Relaxed structures from a DFT study of these cases:
- C on O's site with added H near the interface of amorphous HfO2 on amorphous In3GaZn2O8
- C on O's site near the interface of amorphous HfO2 on amorphous In3GaZn2O8

They can include metastable forms and reference structures, such as a clean host or a free molecule. Learned potentials proposed many of the starting structures, and made any amorphous part.

A periodic cell (CGa10Hf40In30O159Zn20), relaxed in r2SCAN:
260
Lattice="11 0 0 0 11 0 0 0 26.6804" pbc="T T T"
O 7.901 0.986 0.059
In 1.725 9.303 0.267
O 4.322 5.778 0.357
O 5.021 0.046 0.577
Ga 0.87 4.124 0.763
O 3.464 8.317 0.794
O 10.531 5.424 0.926
In 9.657 1.85 0.962
Zn 5.043 1.935 1.007
O 0.395 7.838 1.152
O 6.969 5.359 1.446
Zn 6.93 7.507 1.5
O 7.508 9.618 1.461
O 8.887 7.344 1.66
In 9.688 9.392 1.835
O 0.576 2.687 1.958
O 0.781 10.247 1.955
Zn 7.264 0.438 2.14
In 1.89 1.015 2.095
O 1.94 5.109 2.06
In 3.644 6.556 2.143
In 4.78 9.583 2.056
O 3.537 2.288 2.323
In 8.86 5.262 2.315
Ga 0.729 6.523 2.436
O 9.277 0.405 2.504
Zn 5.896 4.173 2.462
O 6.275 2.291 2.613
O 9.068 3.188 2.725
O 5.357 7.667 2.801
O 3.177 10.575 3.156
Zn 3.003 3.841 3.357
O 2.087 7.431 3.37
O 4.561 5.064 3.494
O 5.903 10.737 3.471
Zn 4.62 1.206 3.668
O 10.55 5.838 3.678
In 1.607 9.364 3.822
Zn 7.719 2.421 3.988
In 10.911 3.447 3.962
O 10.393 9.095 3.967
O 0.712 1.319 4.237
O 7.89 5.569 4.225
In 9.975 0.172 4.557
In 5.786 6.618 4.653
In 9.307 7.316 4.652
O 7.392 8.082 4.725
O 1.832 3.778 4.934
O 8.022 0.724 4.967
In 6.811 9.93 5.232
O 3.99 1.85 5.343
O 9.72 3.619 5.632
O 6.973 3.042 5.711
O 3.773 6.88 5.693
Ga 7.965 4.623 5.868
In 1.789 1.7 6.039
O 2.045 9.526 6.102
O 4.901 9.546 6.066
In 2.59 5.257 6.29
O 6.26 5.523 6.315
Ga 4.305 0.311 6.497
O 9.944 7.841 6.543
Zn 5.196 3.247 6.566
O 10.449 10.986 6.553
Ga 3.568 8.401 6.658
C 2.478 10.809 6.928
In 7.602 1.383 7.03
Zn 0.171 9.231 6.994
O 7.46 10.296 7.196
O 5.504 1.366 7.409
O 8.741 5.3 7.436
O 0.933 5.529 7.44
O 3.789 4.128 7.481
In 10.477 3.973 7.674
O 0.895 2.342 7.91
Ga 9.066 7.05 7.923
O 9.06 2.32 8.116
Zn 6.392 5.942 8.15
O 3.013 8.082 8.4
In 10.362 0.592 8.543
O 7.472 7.548 8.711
O 6.336 4.012 8.811
O 0.474 9.69 8.887
Zn 1.253 6.548 9.05
In 7.017 9.672 9.1
In 2.609 10.16 9.073
O 10.296 6.995 9.285
Zn 5.339 1.228 9.395
Zn 1.958 2.213 9.494
In 4.368 4.404 9.549
O 4.802 10.317 9.599
O 7.225 1.109 9.669
O 5.265 6.396 9.749
O 9.054 10.008 9.747
O 3.923 2.404 9.848
In 7.995 3.336 9.79
O 10.022 4.239 9.82
O 2.654 5.563 10.13
Ga 10.496 8.753 10.285
In 3.597 7.451 10.435
O 10.434 1.236 10.497
O 2.257 0.502 10.61
O 1.248 7.746 10.729
Ga 9.743 5.905 10.824
In 6.923 7.051 11.037
O 6.533 9.085 11.108
In 8.527 0.539 11.223
O 7.959 5.25 11.186
O 1.623 2.995 11.257
O 9.105 7.659 11.358
Ga 5.011 10.06 11.588
In 10.572 3.045 11.679
O 3.431 9.041 11.727
Zn 0.764 0.357 11.814
O 8.457 2.661 11.781
In 3.556 1.919 11.93
O 10.871 9.641 12.042
O 4.051 4.06 12.062
In 2.055 4.866 12.073
O 5.375 0.836 12.199
O 10.855 5.227 12.181
O 5.345 6.773 12.518
In 1.445 8.32 12.765
Zn 8.078 4.228 12.932
O 8.064 10.671 13.016
O 10.8 1.46 13.148
In 9.167 8.787 13.13
Ga 4.997 5.118 13.209
O 2.569 0.94 13.517
O 2.254 6.446 13.464
O 5.193 9.832 13.688
O 6.397 4.082 13.759
O 1.216 3.876 13.934
O 10.725 7.545 13.908
Zn 5.831 7.997 13.973
O 7.71 7.739 14.097
Hf 6.362 0.387 14.201
O 9.265 4.623 14.401
Hf 0.093 5.636 14.388
Zn 3.372 10.344 14.352
Zn 9.777 0.699 14.689
Hf 1.181 2.017 14.681
O 2.254 8.745 14.735
O 4.343 5.289 14.971
O 5.213 1.917 15.065
O 8.076 0.405 15.392
Hf 3.126 6.938 15.392
O 0.475 10.922 15.386
Zn 8.331 6.718 15.545
O 10.43 2.407 15.673
Hf 5.84 3.896 15.733
O 4.892 7.953 15.69
O 1.538 5.808 15.97
O 2.465 2.382 16.216
O 5.855 10.761 16.182
O 10.043 5.97 16.263
O 3.112 10.74 16.299
O 7.513 2.799 16.354
Hf 9.277 3.884 16.407
O 6.987 5.439 16.359
Hf 1.37 9.729 16.661
Hf 4.354 1.221 16.834
O 7.649 7.929 17.059
Hf 5.818 8.925 17.193
Hf 7.797 0.919 17.313
O 4.696 3.398 17.322
O 2.514 7.816 17.341
O 10.809 8.294 17.394
O 0.115 4.093 17.623
Hf 0.64 6.424 17.704
O 9.491 10.682 17.662
Hf 2 3.317 17.903
O 8.628 4.639 18.219
O 5.955 1.28 18.32
O 9.227 2.058 18.291
Hf 7.09 6.017 18.33
Hf 9.041 8.811 18.338
O 5.31 7.384 18.433
O 4.499 9.894 18.535
O 7.234 10.027 18.526
O 1.297 10.664 18.483
O 3.366 1.902 18.674
O 2.184 5.153 18.768
O 0.895 2.128 19.136
Hf 10.485 0.555 19.242
O 5.982 4.821 19.34
Hf 3.591 8.14 19.34
Hf 5.242 3.006 19.432
Hf 10.035 3.664 19.448
O 10.674 5.859 19.536
O 8.348 7.183 19.499
O 1.468 7.705 19.756
O 10.009 9.484 20.013
Hf 5.915 10.704 20.036
Hf 2.51 0.666 20.073
O 6.818 2.445 20.527
O 4.521 1.035 20.73
O 9.831 1.931 20.74
Hf 1.523 5.767 20.663
O 3.621 6.594 20.669
O 2.73 9.694 20.729
O 8.716 4.501 20.764
O 5.115 9.055 20.936
O 0.654 0.178 21.018
O 4.296 3.695 21.147
O 0.486 3.983 21.064
Hf 9.292 6.353 21.151
Hf 0.711 9.072 21.194
O 7.352 10.683 21.393
O 2.315 1.918 21.717
O 0.094 6.986 21.911
Hf 7.483 3.481 22.013
Hf 0.339 2.139 22.087
O 8.036 7.633 22.109
Hf 4.401 5.5 22.209
O 6.414 5.212 22.399
O 2.266 5.642 22.557
Hf 3.921 9.139 22.582
Hf 4.155 2.15 22.65
Hf 8.212 9.55 22.676
O 1.969 8.572 22.829
O 10.223 9.427 22.817
O 4.215 0.03 23.137
O 8.854 5.383 23.124
O 6.19 2.363 23.295
O 8.878 2.62 23.32
O 4.811 7.381 23.294
O 4.037 4.064 23.627
O 0.624 0.679 23.757
O 0.445 3.247 23.827
Hf 7.255 6.605 23.809
Hf 1.358 6.883 23.833
O 7.273 8.665 24.275
O 8.605 10.939 24.307
Hf 9.748 4.197 24.547
O 3.225 1.845 24.569
Hf 7.507 1.737 24.732
Hf 10.515 10.26 24.703
O 10.929 5.924 24.915
O 3.722 9.207 24.896
O 6.134 0.204 24.995
O 5.75 5.809 25.019
O 2.81 6.32 25.067
Hf 4.125 0.124 25.28
Hf 1.199 1.903 25.298
O 0.603 8.517 25.257
O 8.385 6.312 25.535
O 8.092 3.52 25.561
Hf 3.886 4.351 25.593
Hf 4.49 7.405 25.619
Hf 7.314 9.867 26.078
O 10.842 0.577 26.23
O 10.643 3.143 26.222
O 9.318 9.145 26.223
O 5.354 3.187 26.309
O 2.2 3.543 26.307
Zn 6.813 4.756 26.311
Hf 10.039 7.122 26.359
O 2.385 0.349 26.526
O 6.046 8.31 26.572

A periodic cell (CGa10Hf40In30O159Zn20, charge +4), relaxed in r2SCAN:
260
Lattice="11 0 0 0 11 0 0 0 26.6804" pbc="T T T"
O 5.202 3.323 0.026
In 1.694 9.271 0.196
O 4.292 5.819 0.353
O 5.019 10.989 0.496
Ga 0.796 4.082 0.727
O 3.403 8.28 0.757
In 9.607 1.834 0.925
O 10.464 5.426 0.907
Zn 4.96 1.777 1.158
O 0.357 7.79 1.167
O 6.981 5.407 1.389
Zn 6.883 7.47 1.542
O 7.375 9.672 1.483
In 9.549 9.399 1.776
O 0.629 10.254 1.797
In 1.84 0.97 1.918
O 0.538 2.623 1.891
Zn 5.697 4.114 2.002
O 1.902 5.006 2.029
In 4.788 9.508 1.95
In 3.598 6.534 2.146
O 8.779 7.386 2.115
Zn 7.186 0.473 2.217
In 8.795 5.201 2.335
O 9.213 0.416 2.424
O 6.392 2.305 2.442
Ga 0.664 6.4 2.395
O 3.504 2.094 2.559
O 9.088 3.175 2.788
O 5.3 7.63 2.818
O 3.03 10.398 2.939
Zn 3.002 3.804 3.301
O 4.588 4.979 3.384
O 2.023 7.27 3.389
In 1.403 9.186 3.471
O 5.683 10.739 3.478
O 10.517 5.735 3.669
Zn 4.115 0.77 3.945
Zn 7.57 2.484 3.938
In 10.914 3.515 3.948
O 10.221 9.14 3.891
O 0.57 1.431 4.248
O 7.875 5.524 4.313
In 9.925 0.195 4.438
In 9.14 7.357 4.447
In 5.79 6.425 4.612
O 7.917 0.64 4.807
O 7.199 7.999 4.881
O 1.92 3.689 4.957
In 6.63 9.896 5.125
O 1.369 9.995 5.425
O 3.537 1.081 5.763
O 7.204 3.051 5.756
O 9.893 3.762 5.755
O 3.873 6.749 5.755
Ga 8.147 4.627 5.945
In 1.605 1.684 6.001
In 2.698 5.115 6.304
O 4.873 9.503 6.317
O 6.292 5.418 6.445
O 9.71 7.734 6.47
C 2.005 9.634 6.45
O 10.092 0.335 6.603
Ga 3.483 8.266 6.676
In 7.966 1.313 6.867
Zn 5.613 3.447 6.924
Ga 4.503 0.184 7.046
Zn 9.505 9.528 7.051
O 7.588 10.149 7.057
O 5.83 1.426 7.27
O 1.082 5.5 7.489
O 1.929 10.422 7.464
O 3.872 4.005 7.576
In 10.632 4 7.73
O 8.694 5.156 7.722
O 1.027 2.293 7.913
Zn 6.149 6.309 8.046
Ga 9.099 6.939 7.976
O 9.126 2.361 8.245
O 3.147 7.889 8.494
In 10.64 0.747 8.683
O 7.492 7.623 8.721
In 6.647 9.69 8.832
O 4.585 10.574 8.832
O 6.226 3.578 9.006
Zn 1.515 6.676 8.961
O 9.992 9.75 8.967
Zn 5.641 1.587 9.287
O 10.42 6.933 9.298
Zn 2.134 2.134 9.521
In 2.712 9.713 9.5
O 7.238 0.568 9.591
In 8.152 3.66 9.639
In 4.331 4.364 9.625
O 5.352 6.287 9.796
O 10.235 4.228 9.884
O 1.546 0.304 10.021
O 3.993 2.262 10.034
O 2.665 5.61 10.232
Ga 10.532 8.686 10.33
O 1.355 8.156 10.549
O 10.135 1.133 10.648
Ga 9.876 5.915 10.813
O 6.355 9.101 10.837
In 7.05 7.136 10.934
In 3.818 7.217 11.001
O 8.08 5.35 11.109
O 1.643 2.859 11.292
O 9.142 7.771 11.313
In 8.221 0.739 11.351
O 3.594 9.278 11.455
O 8.346 2.81 11.669
In 10.537 2.992 11.682
Zn 0.683 0.401 11.795
Ga 5.218 10.092 11.86
In 3.806 2.059 12.137
O 4.103 4.147 12.055
In 2.023 4.784 12.096
O 10.855 9.652 12.094
O 5.591 0.892 12.22
O 10.893 5.259 12.215
O 5.45 6.866 12.47
In 1.386 8.328 12.775
Zn 8.027 4.297 12.898
O 2.685 6.642 13.005
O 7.929 10.559 12.983
O 10.795 1.491 13.19
Ga 4.99 5.234 13.246
In 9.195 8.815 13.18
O 2.604 0.922 13.382
O 6.364 4.154 13.745
O 5.216 9.841 13.731
O 1.273 3.928 13.944
O 10.756 7.483 13.851
O 7.77 7.637 14.027
Zn 5.93 8.006 14.066
Hf 6.422 0.425 14.335
O 9.23 4.522 14.384
Hf 10.983 5.57 14.407
Zn 3.347 10.394 14.382
O 2.295 8.75 14.633
Hf 1.224 2.027 14.678
Zn 9.88 0.696 14.826
O 5.17 1.923 15.022
O 4.319 5.352 14.97
O 8.153 0.374 15.394
Hf 3.163 7.04 15.405
O 0.592 10.937 15.358
Zn 8.295 6.72 15.597
O 10.524 2.431 15.681
Hf 5.83 3.912 15.741
O 4.938 8 15.7
O 1.504 5.934 15.809
O 2.505 2.375 16.196
O 9.995 5.937 16.24
O 5.901 10.796 16.207
O 7.485 2.76 16.287
O 3.154 10.718 16.298
Hf 9.255 3.838 16.438
O 6.952 5.446 16.371
Hf 1.395 9.727 16.73
Hf 4.358 1.229 16.869
O 7.661 7.958 17.039
Hf 7.811 0.912 17.345
O 4.698 3.405 17.313
O 2.535 7.858 17.267
Hf 5.837 8.948 17.257
O 10.827 8.287 17.362
O 0.146 4.132 17.578
O 9.517 10.692 17.646
Hf 0.654 6.406 17.664
Hf 2.019 3.32 17.892
O 9.247 2.103 18.203
O 8.623 4.643 18.197
O 5.968 1.294 18.32
Hf 9.069 8.811 18.337
Hf 7.085 6.024 18.357
O 5.332 7.401 18.447
O 4.516 9.928 18.541
O 7.258 10.047 18.53
O 1.32 10.675 18.481
O 3.376 1.899 18.668
O 2.204 5.181 18.695
O 0.902 2.143 19.098
Hf 10.504 0.574 19.232
Hf 10.059 3.693 19.433
O 5.986 4.828 19.354
Hf 3.637 8.167 19.421
Hf 5.248 3.015 19.454
O 10.692 5.88 19.489
O 8.363 7.194 19.481
O 1.518 7.724 19.726
O 10.037 9.493 19.986
Hf 2.526 0.689 20.105
Hf 5.922 10.733 20.061
O 6.838 2.44 20.499
Hf 1.548 5.777 20.63
O 4.529 1.058 20.733
O 9.831 1.95 20.674
O 8.725 4.515 20.733
O 3.64 6.583 20.672
O 2.733 9.719 20.747
O 5.101 9.056 20.922
O 0.65 0.195 20.998
O 0.496 3.994 21.019
Hf 9.304 6.359 21.146
O 4.305 3.7 21.157
Hf 0.719 9.078 21.188
O 7.358 10.686 21.397
O 2.308 1.94 21.719
O 0.125 6.976 21.867
Hf 7.49 3.487 21.99
Hf 0.318 2.144 22.068
O 8.02 7.613 22.083
Hf 4.412 5.495 22.24
O 6.422 5.209 22.393
O 2.269 5.601 22.527
Hf 3.915 9.141 22.603
Hf 4.157 2.17 22.668
Hf 8.212 9.521 22.657
O 1.973 8.556 22.82
O 10.229 9.395 22.779
O 4.189 0.041 23.119
O 8.862 5.391 23.098
O 8.929 2.603 23.243
O 6.204 2.353 23.254
O 4.814 7.379 23.289
O 0.624 0.665 23.71
O 4.076 4.06 23.665
O 0.451 3.251 23.798
Hf 7.25 6.603 23.797
Hf 1.379 6.848 23.789
O 8.628 10.897 24.248
O 7.267 8.651 24.268
Hf 9.731 4.178 24.502
Hf 7.552 1.673 24.648
O 3.239 1.862 24.587
Hf 10.515 10.258 24.664
O 6.13 0.191 24.922
O 10.944 5.902 24.872
O 3.702 9.2 24.877
O 5.753 5.811 25.018
O 2.811 6.289 25.045
Hf 4.119 0.121 25.248
O 0.564 8.478 25.229
Hf 1.178 1.907 25.252
O 8.02 3.503 25.442
O 8.411 6.302 25.534
Hf 3.844 4.362 25.635
Hf 4.482 7.4 25.614
Hf 7.267 9.878 26.075
O 10.828 0.586 26.162
O 10.576 3.145 26.18
O 2.145 3.537 26.279
Zn 6.884 4.804 26.253
Hf 10.1 7.094 26.282
O 9.272 9.095 26.254
O 2.367 0.336 26.496
O 7.921 0.952 26.616
O 6.023 8.294 26.597

A periodic cell (CGa10Hf40In30O159Zn20, charge +4), relaxed in r2SCAN:
260
Lattice="11 0 0 0 11 0 0 0 26.6804" pbc="T T T"
O 5.202 3.362 0.021
In 1.658 9.305 0.25
O 4.292 5.856 0.368
O 4.996 0.024 0.526
Ga 0.793 4.14 0.721
O 3.387 8.322 0.764
In 9.602 1.878 0.917
O 10.438 5.468 0.89
Zn 4.902 1.827 1.146
O 0.285 7.828 1.155
O 6.996 5.488 1.387
O 7.432 9.662 1.459
Zn 6.89 7.561 1.591
In 9.599 9.4 1.793
O 0.533 2.695 1.902
Zn 5.69 4.177 1.944
O 0.659 10.244 1.892
In 1.788 1.001 2.014
O 1.89 5.087 2.02
In 4.702 9.559 1.976
Zn 7.172 0.51 2.083
In 3.587 6.59 2.155
In 8.797 5.24 2.347
O 8.771 7.447 2.277
O 9.212 0.429 2.39
O 6.363 2.351 2.397
Ga 0.648 6.476 2.409
O 3.476 2.139 2.556
O 9.068 3.196 2.775
O 5.286 7.696 2.84
O 3.016 10.472 3.089
Zn 2.992 3.861 3.274
O 4.587 5.019 3.358
O 1.998 7.375 3.362
O 5.699 10.791 3.396
O 10.53 5.746 3.678
In 1.429 9.289 3.71
Zn 4.195 0.879 3.947
Zn 7.518 2.511 3.894
In 10.909 3.525 3.932
O 10.297 9.202 4.023
O 0.596 1.383 4.177
O 7.877 5.539 4.321
In 9.865 0.268 4.396
In 9.142 7.381 4.478
In 5.79 6.435 4.604
O 7.851 0.663 4.761
O 1.907 3.699 4.936
O 7.189 8.007 4.934
In 6.587 9.9 5.041
O 7.153 3.071 5.715
O 9.872 3.707 5.737
O 3.825 6.799 5.657
O 3.724 1.288 5.773
In 1.696 1.672 5.93
Ga 8.133 4.62 5.933
O 1.929 9.399 5.92
O 4.734 9.608 6.128
In 2.674 5.162 6.272
O 6.283 5.443 6.439
O 9.939 0.279 6.546
O 9.7 7.73 6.492
Ga 3.505 8.314 6.598
C 1.563 10.463 6.604
In 7.914 1.333 6.805
Zn 5.582 3.471 6.919
Ga 4.588 0.239 7.032
O 7.447 10.159 7.032
Zn 9.336 9.496 7.055
O 5.872 1.486 7.369
O 3.874 4.109 7.55
O 1.065 5.503 7.475
In 10.643 3.986 7.703
O 8.707 5.134 7.697
O 1.001 2.254 7.886
O 1.418 10.349 7.86
Ga 9.105 6.908 7.985
Zn 6.159 6.288 8.064
O 9.085 2.351 8.213
O 3.021 7.961 8.32
In 10.527 0.749 8.54
O 7.508 7.598 8.734
O 4.599 10.485 8.75
Zn 1.512 6.71 8.935
In 6.697 9.692 8.895
O 6.245 3.66 9.007
O 9.769 9.785 9.019
O 10.427 6.941 9.299
Zn 5.729 1.653 9.362
Zn 2.112 2.069 9.449
In 8.167 3.661 9.636
In 4.308 4.395 9.612
In 2.771 9.67 9.577
O 7.261 0.56 9.684
O 5.341 6.315 9.803
O 4.005 2.315 9.873
O 10.245 4.228 9.851
O 2.659 5.677 10.245
Ga 10.481 8.703 10.307
O 2.171 0.39 10.525
O 1.319 8.236 10.524
O 10.377 1.094 10.559
Ga 9.896 5.904 10.815
In 7.068 7.092 10.947
O 6.373 9.054 10.865
O 8.106 5.309 11.132
In 3.88 7.134 11.15
O 1.676 2.918 11.21
In 8.463 0.661 11.322
O 9.145 7.741 11.324
O 3.647 9.156 11.51
O 8.446 2.742 11.618
In 10.611 2.987 11.639
Zn 0.796 0.356 11.888
In 3.611 1.881 11.914
Ga 5.244 10.054 11.884
O 4.104 4.067 12.012
In 2.063 4.772 12.115
O 10.807 9.67 12.088
O 5.462 0.86 12.222
O 10.922 5.245 12.2
O 5.513 6.747 12.52
In 1.37 8.335 12.755
Zn 8.071 4.196 12.892
O 2.669 6.632 13.039
O 7.935 10.566 12.951
O 10.781 1.486 13.163
Ga 5.04 5.071 13.228
In 9.185 8.801 13.192
O 2.567 0.903 13.441
O 6.419 4.031 13.763
O 10.761 7.469 13.834
O 5.246 9.797 13.755
O 1.266 3.897 13.928
O 7.779 7.627 14.05
Zn 5.932 7.941 14.092
Hf 6.395 0.431 14.315
O 9.245 4.503 14.383
Hf 10.991 5.552 14.392
Zn 3.362 10.371 14.382
O 2.296 8.735 14.611
Hf 1.224 2.006 14.695
Zn 9.867 0.69 14.808
O 4.34 5.304 14.934
O 5.177 1.906 15.078
O 8.131 0.399 15.369
Hf 3.162 7.005 15.363
O 0.567 10.912 15.354
Zn 8.307 6.703 15.611
O 10.512 2.405 15.687
O 4.926 7.959 15.714
Hf 5.829 3.891 15.766
O 1.514 5.898 15.796
O 2.497 2.36 16.209
O 10.011 5.927 16.23
O 5.904 10.774 16.203
O 7.494 2.766 16.323
O 3.148 10.698 16.296
Hf 9.269 3.829 16.44
O 6.944 5.444 16.374
Hf 1.389 9.712 16.727
Hf 4.356 1.2 16.883
O 7.663 7.95 17.043
O 2.507 7.835 17.236
Hf 7.812 0.908 17.335
O 4.686 3.401 17.334
Hf 5.838 8.938 17.251
O 10.818 8.278 17.363
O 0.156 4.12 17.579
Hf 0.668 6.404 17.649
O 9.514 10.689 17.643
Hf 2.032 3.316 17.9
O 9.252 2.095 18.215
O 8.637 4.647 18.197
O 5.974 1.286 18.324
Hf 9.068 8.809 18.341
Hf 7.089 6.018 18.359
O 5.335 7.399 18.457
O 4.519 9.93 18.533
O 7.258 10.038 18.531
O 1.315 10.668 18.481
O 3.379 1.888 18.676
O 2.211 5.183 18.695
O 0.91 2.141 19.108
Hf 10.504 0.574 19.231
Hf 10.068 3.691 19.434
O 5.996 4.819 19.359
Hf 3.65 8.171 19.43
Hf 5.25 3.007 19.459
O 10.704 5.885 19.486
O 8.366 7.19 19.484
O 1.533 7.733 19.727
O 10.037 9.495 19.99
Hf 2.526 0.689 20.111
Hf 5.93 10.737 20.056
O 6.843 2.432 20.504
Hf 1.554 5.782 20.623
O 4.534 1.057 20.739
O 9.838 1.952 20.683
O 8.732 4.516 20.733
O 3.649 6.58 20.669
O 2.742 9.726 20.749
O 5.105 9.059 20.919
O 0.653 0.197 21.004
O 0.502 3.999 21.024
Hf 9.315 6.361 21.141
O 4.31 3.697 21.162
Hf 0.727 9.082 21.184
O 7.363 10.69 21.395
O 2.314 1.941 21.727
O 0.133 6.988 21.864
Hf 7.495 3.488 21.985
Hf 0.328 2.148 22.072
O 8.034 7.624 22.078
Hf 4.414 5.494 22.235
O 6.424 5.211 22.387
O 2.276 5.607 22.524
Hf 3.928 9.154 22.608
Hf 4.16 2.171 22.678
Hf 8.225 9.532 22.654
O 1.987 8.568 22.816
O 10.241 9.409 22.79
O 4.197 0.054 23.131
O 8.859 5.396 23.095
O 6.207 2.361 23.262
O 8.924 2.608 23.252
O 4.83 7.385 23.282
O 0.633 0.678 23.73
O 4.076 4.065 23.669
O 0.455 3.252 23.803
Hf 7.241 6.615 23.776
Hf 1.398 6.864 23.779
O 7.265 8.663 24.254
O 8.626 10.909 24.261
Hf 9.736 4.178 24.49
O 3.237 1.865 24.603
Hf 7.542 1.688 24.661
Hf 10.523 10.27 24.671
O 10.956 5.907 24.84
O 3.716 9.209 24.87
O 6.126 0.203 24.951
O 5.754 5.827 25.02
O 2.822 6.305 25.045
O 0.588 8.494 25.229
Hf 4.113 0.125 25.27
Hf 1.188 1.917 25.275
O 8.028 3.515 25.458
O 8.412 6.329 25.516
Hf 3.845 4.396 25.633
Hf 4.493 7.422 25.619
Hf 7.29 9.868 26.059
O 10.827 0.594 26.186
O 10.586 3.168 26.183
Hf 10.117 7.108 26.228
O 9.288 9.098 26.235
O 2.145 3.572 26.284
Zn 6.928 4.866 26.252
O 2.36 0.352 26.535
O 7.907 0.971 26.639
O 6.025 8.319 26.593
